DFT results

crystal; symmetry; system; functional; remark; result
MgAgZn2Te4; Ama2; on the lattice of MgAgZn2Se4; r²SCAN+SOC; -; near-Fermi-level density of states (DOS, window half-width ≈ 0.4 eV) 0.267 states/eV per atom
Zn7CaO12; Im-3; +3% biaxial strain in the (001) plane, other dimensions held; r²SCAN; -; "near-Fermi-level density of states (DOS, window half-width ≈ 0.4 eV) 0.858 states/eV per atom; strain energy 17.54 meV atom⁻¹; average in-plane normal stress (+ tensile, − compressive) 8.627 GPa"
MnFe2Al4; R-3m; at 15 GPa; LDA; doubtful; "near-Fermi-level density of states (DOS, window half-width ≈ 0.4 eV) 0.493 states/eV per atom; largest local spin magnetic moment μ_spin 2.465 Bohr magnetons"
CuInTlCl2Br2; Cmmm; -; r²SCAN; doubtful: the average over energy may be far from the value at the Fermi level itself, and can even change the other way; near-Fermi-level density of states (DOS, window half-width ≈ 0.4 eV) 0.440 states/eV per atom
WHf3O8; P-4m2; -; GGA-PBEsol; -; near-Fermi-level density of states (DOS, window half-width ≈ 0.4 eV) 0.313 states/eV per atom
SnMnGe; I4mm; spins up-down-up-down; LDA; doubtful; "near-Fermi-level density of states (DOS, window half-width ≈ 0.4 eV) 0.685 states/eV per atom; ΔE vs. the calculation with initially parallel spins -11.88 meV per Mn atom"
Ta3As2; P4/m; on the lattice of V3As2; optB88-vdW+SOC; -; near-Fermi-level density of states (DOS, window half-width ≈ 0.4 eV) 0.439 states/eV per atom
Hf4Se7Te; P3m1; -1.5% biaxial strain in the (0001) plane; TPSS; -; near-Fermi-level density of states (DOS, window half-width ≈ 0.4 eV) 0.172 states/eV per atom
CuSbF6; P-31c; -; MS0; -; near-Fermi-level density of states (DOS, window half-width ≈ 0.4 eV) 0.512 states/eV per atom
Sn9C7; P3m1; -; HSE; -; near-Fermi-level density of states (DOS, window half-width ≈ 0.4 eV) 0.204 states/eV per atom
RhNiSi3Ge; Cm; -; HSE; doubtful: the average over energy may be far from the value at the Fermi level itself, and can even change the other way; near-Fermi-level density of states (DOS, window half-width ≈ 0.4 eV) 0.177 states/eV per atom
Ga3Ni12Os; P4/mmm; -; GGA-PBEsol; -; near-Fermi-level density of states (DOS, window half-width ≈ 0.4 eV) 1.069 states/eV per atom